DFT results

We ran DFT (r2SCAN) on N segregated at the Σ9 (114)[1-10] symmetric tilt grain boundary in bcc W (one segregated atom for every 0.85 nm² of boundary) (remark: not checked against measurements) and found that its free-surface segregation energy from an interstitial site in bulk W (negative if bound), solute left where the cleavage finds it is -3.28 eV.